DFT results

According to MACE-MPA-0 (machine-learned potential), a neutral indium vacancy defect (Vac_In) in ordered In0.5Al0.5Sb [P-4m2, #115] (32-atom cell, chemical potentials of the pure elements) has a formation energy of 1.35 eV.
At the DFT (PBEsol) level, a neutral scandium vacancy defect (Vac_Sc) in Mg-Sc compound Mg2Sc [P6_3/mmc, #194] (24-atom supercell, Mg-rich conditions) shows a formation energy of 1.80 eV.
According to PBE+D3(BJ), a neutral oxygen vacancy defect (Vac_O) (3-fold site) in cesium lead oxide Cs2PbO3 [Cmcm, #63] (36-atom cell, chemical potentials of the pure elements) (remark: doubtful: it includes the strain energy of another functional's geometry) has a formation energy of 1.25 eV.
According to SevenNet-l3i5 (machine-learned potential), a neutral lithium vacancy defect (Vac_Li) in LiGaSSe [P3m1, #156] (36-atom cell, chemical potentials of the pure elements) has a formation energy of 2.00 eV.
According to DFT (PBE), a neutral Sb vacancy (site 2 of 2) in Ge2Sb2Te5 [Cm] (36-atom cell, from the pure elements) has a formation energy of 1.26 eV.
According to PET-OMAD-S (machine-learned potential), a neutral ruthenium-on-titanium antisite (Ru_Ti) in Ti-Nb-Ru compound TiNbRu2 [Fm-3m, #225] (32-atom cell, chemical potentials of the pure elements) has a formation energy of 1.58 eV.
According to DFT (PBE), a neutral sulfur vacancy defect (Vac_S) (site 7 of 12) in calcium hafnium zirconium sulfide Ca4Hf3ZrS12 [Pm, #6] (40-atom cell, chemical potentials of the pure elements) (remark: doubtful: it includes the strain energy of another functional's geometry) has a formation energy of 3.42 eV.
According to vdW-DF2, a neutral germanium vacancy defect (Vac_Ge) in WGeSi [I4mm, #107] (27-atom cell, chemical potentials of the pure elements) (remark: doubtful: it includes the strain energy of another functional's geometry) has a formation energy of 0.03 eV.
According to DFT (PBE), a neutral oxygen vacancy defect (Vac_O) (site 3 of 4) in scandium tantalum niobium oxide Sc2TaNbO8 [P2, #3] (24-atom cell, chemical potentials of the pure elements) has a formation energy of 6.54 eV.
At the PET-OMat-S (machine-learned potential) level, a neutral Pd vacancy (next to 4 La, 4 Pd and 4 Pt) in La2Pt3Pd3 [P-4m2] (32-atom cell, from the pure elements) shows a formation energy of 1.15 eV.
According to r2SCAN meta-GGA, a neutral tantalum vacancy defect (Vac_Ta) in cubic KTaO3 (35-atom cell, chemical potentials of the pure elements) has a formation energy of 19.60 eV.
According to DFT (PBE), a neutral O vacancy (site 2 of 4) in LaYTa2O8 [P2] (24-atom cell, from the pure elements) has a formation energy of 6.50 eV.